Computed values

With r2SCAN meta-GGA, we obtain for monoclinic Os4 Re1 Zr5 [C2/m, No. 12] a ΔE_f of -0.57 eV atom⁻¹.
Calculations on tetragonal Be4 Cd1 Te5 [P-4m2, No. 115] with r2SCAN+rVV10 yield a ΔE_f of -0.44 eV atom⁻¹.
Calculations on NaPb2Mn2V3O12 [C2/c] with r2SCAN+U yield a shear modulus G of 35 GPa and an E-modulus of 93 GPa.
Calculations on MnFeNi8 [P4/m] with r2SCAN meta-GGA yield a shear modulus G of 91 GPa and an E-modulus of 237 GPa.
With r2SCAN meta-GGA, we obtain for hexagonal Al1 Ge1 Y1 [P63/mmc, No. 194] a net magnetic moment μ of 0.00 Bohr magnetons per atom.
Calculations on monoclinic Al1 In1 Mg1 O4 [P2/m, No. 10] with r2SCAN meta-GGA yield a mass per unit volume of 4.92 g/cm3, an energy above the lowest-energy combination of other phases of 25 meV/atom and an atomisation energy per atom of 5.41 eV atom⁻¹.
Calculations on a (110) slab of orthorhombic Al2 Mg1 P4 Si1 [Pmn21, No. 31] with r2SCAN+rVV10 yield an E_surf of 0.97 J m-2.
With r2SCAN+U with the gap of HSE06, with independent particles, we obtain for cubic Cu3 O4 Ta1 [I23, No. 197] a thin-film extinction coefficient (k) at λ = 193 nm of 1.10 and a thin-film refractive index (n) at λ = 193 nm of 1.81.
Calculations on tetragonal Al4 Ir3 Os1 [P4/mmm, No. 123] with r2SCAN meta-GGA yield a net magnetic moment μ of 0.00 Bohr magnetons per atom.
Calculations on orthorhombic In4 S1 Te2 [P21212, No. 18] (temperature: 300, doping: 19) with r2SCAN's bands with HSE06's correction to the gap (with spin-orbit coupling) yield a computed band gap with SOC (negative for band overlap) of 0.72 eV.
Calculations on orthorhombic Bi24 O41 V2 [P222, No. 16] with r2SCAN meta-GGA yield a max. k_t² of 0.7 %, a maximum longitudinal piezoelectric coefficient d_33 of 11.6 pC/N, a largest e_33 over all crystal orientations of 0.51 C/m2, a maximum effective transverse piezoelectric coefficient e31,f of 1.25 C/m2, a maximum longitudinal piezoelectric voltage coefficient of 26.2 mV m/N and a (e31,f²/ε)_max of 2.9 GPa.
Calculations on hexagonal B2 Mo1 S4 [P-6m2, No. 187] with r2SCAN+rVV10 yield a bulk modulus of 58 GPa.
With r2SCAN meta-GGA, we obtain for monoclinic As4 Si3 [C2/m, No. 12] a shear modulus G of 16 GPa and an E-modulus of 37 GPa.
Calculations on zinc-blende MnSe [F-43m] with r2SCAN+rVV10 with the gap of HSE06, with independent particles yield a thin-film extinction coefficient (k) at λ = 193 nm of 1.04 and a thin-film refractive index (n) at λ = 193 nm of 2.06.
Calculations on orthorhombic Br1 H1 [Pnma, No. 62] with HSE06 hybrid DFT yield a computed E_g of 5.96 eV.
Calculations on CsCu2NbTe4 [C2] with r2SCAN+rVV10 yield a shear modulus G of 11 GPa and an E-modulus of 29 GPa.
With DFT (PBEsol), we obtain for the (101) surface of Li2In3Ge3 [Imm2] an E_surf of 0.64 J m-2.
With r2SCAN+rVV10, we obtain for BiSn3Te2 [P-3m1] a ⟨ε_2^inter⟩ (λ = 800–2500 nm) of 56.6, a spectrally averaged (700–1350 nm) volume-normalised absorption of a small nanosphere in water of 2.9 μm² per μm³ and a spectrally averaged (400–700 nm) volume-normalised absorption of a small nanosphere in water of 13.9 μm² per μm³.
Calculations on triclinic Ba4 F34 Mg11 Pb2 [P-1, No. 2] (temperature: 300) with r2SCAN meta-GGA yield a r2SCAN BTE lattice thermal conductivity along c at 300 K of 1.60 W/(m K).
With HSE06 hybrid DFT, we obtain for monoclinic As1 Cd1 Sb3 Zn1 [P21/c, No. 14] a computed direct band gap of 0.97 eV.
With r2SCAN meta-GGA, we obtain for hexagonal Ca2 F2 Mg1 Si1 [P63/mmc, No. 194] an ε_∞ of 6.28, a lowest zone-centre optical mode frequency of 57 1/cm, a highest zone-centre phonon wavenumber with the longitudinal-optical (LO) correction of 455 1/cm, a lowest polar phonon frequency of 89 1/cm and a static birefringence Δn(0) of 1.49.
Calculations on tetragonal Be2 Pd1 S3 [P-4m2, No. 115] with HSE06 hybrid DFT yield a computed E_gap with SO coupling of 2.27 eV and an energy above the lowest-energy combination of other phases of 9 meV/atom.
Calculations on monoclinic Al1 Lu3 O9 Si1 Yb1 [P21/c, No. 14] with r2SCAN meta-GGA yield a ΔE_f of -3.55 eV atom⁻¹.
Calculations on rhombohedral Ba3 Lu2 O9 Y2 [R3, No. 146] (temperature: 300) with HSE06 hybrid DFT yield a lattice part of the thermal conductivity parallel to c at 300 K (Boltzmann transport theory, HSE06 hybrid DFT) of 1.55 W/(m K).